Calculated properties

According to r²SCAN+rVV10, Sn(Sb) (site 1 of 2) in Ge3Sb2Se6 (Cm, #8) (1 in 6) has a density of states within about 0.4 eV of the Fermi level of 0.127 states/eV per atom.
At the DFT (PBE) level, hexagonal Si3Ti5 shows a density of states within about 0.4 eV of the Fermi level of 0.689 states/eV per atom.
According to r2SCAN meta-GGA, Zn substituting for Al (site 2 of 3) in Mg5Al3 (Amm2) (1 in 24) has a density of states within about 0.4 eV of the Fermi level of 0.403 states/eV per atom.
According to r2SCAN meta-GGA, Hg(In) (next to 9 Al, 4 Cu and 2 In) in AlCuIn (Amm2, #38) (25% Hg) has a density of states within about 0.4 eV of the Fermi level of 0.336 states/eV per atom.
At the DFT (PBE) level, C(N) in HfMoN2 (P-6m2, #187) (25% C) shows a density of states within about 0.4 eV of the Fermi level of 0.494 states/eV per atom.
At the DFT (PBE) level, O(C) (next to 3 Nb and 2 Ta) in ordered Ta0.5Nb0.5C (P-6m2, #187) (6.25% O) shows a density of states within about 0.4 eV of the Fermi level of 0.431 states/eV per atom.
At the GFN1-xTB (tight binding) level, 1T-NbSe2 shows a density of states within about 0.4 eV of the Fermi level of 1.034 states/eV per atom.
According to r2SCAN meta-GGA, Cu(Co) (6-fold site) in Co2Ge4NiPd (Pm, #6) (12.5% Cu) has a density of states within about 0.4 eV of the Fermi level of 0.326 states/eV per atom.
According to DFT (PBEsol), NiS4Zn (P2_1/c, #14) has a density of states within about 0.4 eV of the Fermi level of 0.477 states/eV per atom.
According to PW91, body-centered tetragonal In has a density of states within about 0.4 eV of the Fermi level of 0.465 states/eV per atom.
According to DFT (PBE), Mo(Ta) in ordered Ta0.5Nb0.5P (Pmm2, #25) (1 in 8) has a density of states within about 0.4 eV of the Fermi level of 0.224 states/eV per atom.
According to r2SCAN meta-GGA, Al substituting for Si (site 1 of 2) in TaSiC2 (P3m1) (1 in 8) has a density of states within about 0.4 eV of the Fermi level of 0.180 states/eV per atom.